Compound & Space group & Functional & Remark & Result \\
\hline
Mg$_{2}$SrBa$_{2}$As$_{4}$ & C2/m, No. 12 & r²SCAN & - & volume 28.6 Å³ per atom \\
Al$_{4}$NP$_{2}$Sb & P3m1, No. 156 & GGA-PBEsol & - & elastic Debye temperature 314.2 K \\
K$_{3}$H$_{2}$F & Immm, No. 71 & r²SCAN & - & volume 21.0 Å³ per atom \\
Au$_{10}$VTa & Imm2, No. 44 & DFT-LDA & not the ground state & density of states within about 0.4 eV of the Fermi level 0.578 states/eV per atom; spin polarisation near the Fermi level 14.77 %; largest spin moment on one atom 1.107 μB \\
BaAg2SiSe4 & I-42m & PET-OMat-S+D3(BJ) (machine-learned potential) & - & formation energy -0.77 eV per atom \\
TaTlRb$_{2}$Se$_{4}$ & I-42m, No. 121 & DFT-LDA & - & theoretical smallest direct gap 2.103 eV \\
PtIr & Pm-3m, No. 221 & HSE & - & volume 14.9 Å³ per atom \\
LiBiCl6 & P312 & PET-MAD-S 1.6 (machine-learned potential) & - & lowest optical phonon at the zone centre (negative if imaginary) 58.21 cm⁻¹ \\